First-principles data

hexagonal Pd2Ge(11-21) on top of rhombohedral GeTe(11-20) | r2SCAN+rVV10 (remark: this method failed a lab check: work of separation) | interfacial work of separation 1.10 J/m^2
4H-SiC(0001) covered by BeCu | DFT-r2SCAN | interfacial energy 2.05 J/m^2
interfacial aluminum impurity on germanium lattice sites, NiGe(001) on Ge(001), 1.03×10¹⁴ per cm² | DFT-r2SCAN (remark: the contact is strongly strained; an idealized interface; this method failed its lab check) | E(Ge site, 6th atomic layer of NiGe) − E(main interface site) 0.00 eV | energy change on moving the impurity from the main interface site to the Ge site in the bulk of NiGe 0.07 eV
orthorhombic AlInN2(100) [wurtzite (11-20)]/tetragonal MgGeAs2(100) interface | r2SCAN+rVV10 with HSE06 band edges | valence band step from MgGeAs2 to AlInN2 -0.87 eV | conduction band step from MgGeAs2 to AlInN2 0.13 eV
cubic ThGe(100) on top of hexagonal CdS(10-10) | r2SCAN+rVV10 | shortest distance across the interface 2.65 angstrom | interface dipole barrier -0.83 eV
I4/mcm TlInTe2(110) on P21/c HfO2(11-1) | r2SCAN+rVV10 with HSE06 band edges | valence band step from HfO2 to TlInTe2 3.08 eV | conduction band step from HfO2 to TlInTe2 -1.67 eV
monoclinic TaS3(10-1) on top of monoclinic PrNbO4(22-1) | r2SCAN+rVV10 | shortest distance across the interface 2.28 angstrom | interface dipole barrier -0.06 eV
Al3Sc(111) bonded to Ti-ended Ti2GaC(0001) | r2SCAN+rVV10 | interfacial work of separation 3.67 J/m^2 | W_adh (upper limit 2 × metal surface energy) 3.00 J/m^2 | angle of contact 0 deg | metal–substrate distance 2.46 angstrom
rhombohedral BaTiF6(01-12)/tetragonal CdSnAs2(110) interface | r2SCAN+rVV10 with HSE06 band edges | valence band step from CdSnAs2 to BaTiF6 -5.80 eV | conduction band step from CdSnAs2 to BaTiF6 0.65 eV
Ni(111) bonded to Bi2O3(010) | r2SCAN+rVV10 with HSE06 band edges (remark: the interface didn't stay intact) | Schottky barrier to the conduction band 1.08 eV
interface between B0.6Ga0.4O1.5 and monolayer MoS2 | dielectric-dependent PBE0 (remark: a learned potential made the glass; this method failed its lab check) | theoretical gate dielectric bandgap 7.347 eV
Si(111) covered by Gd3Si5, with S segregated at the interface | DFT-r2SCAN | interfacial energy -0.03 J/m^2
O-terminated diamond(110) covered by Ti3Pt5 | r2SCAN with HSE06 band edges (remark: this method failed its lab check) | Schottky barrier to the conduction band 2.91 eV | Schottky barrier to the valence band 2.39 eV
monoclinic HfSe3(001)/rhombohedral Al2O3(01-12) interface | r2SCAN+rVV10 with HSE06 band edges | valence band step from Al2O3 to HfSe3 2.30 eV | conduction band step from Al2O3 to HfSe3 -5.07 eV
SiO2(001) (I-42d) on top of rhombohedral NaScO2(10-14) | r2SCAN+rVV10 | interfacial work of separation 1.33 J/m^2 | shortest distance across the interface 1.62 angstrom | interface dipole barrier 3.68 eV
cubic KI(100)/cubic BAs(110) interface | r2SCAN+rVV10 with HSE06 band edges | valence band step from BAs to KI -0.88 eV | conduction band step from BAs to KI 2.07 eV